Computed values

We ran HSE06 ΔSCF on r²SCAN geometries on B on Al's site next to Li on Al's site in wurtzite AlN (P63mc) (charge -2, atom: Li with 4 N at 2.01 to 2.12 Å, part of the defect) (remark: such values missed their lab check, which had only other elements) and found that its Li 1s core-level binding energy shift relative to substitutional Li on the Al site in charge state -2 is 0.20 eV.